Computed values

At the PBEsol on r2SCAN+rVV10 geometries level, a perovskite SrHfO3 supercell of 8 formula units with 1 Sr replaced by Bi and another 1 by Na (lowest-energy configuration found, zero stress, space group P1, pseudocubic axes with a ≤ b ≤ c) (remark: not checked against measurements; functionals give different space groups) shows an average oxygen Born charge along a of -2.79 e, an average Z*bb(O) of -2.73 e and a ⟨Z*cc⟩ of O of -2.73 e.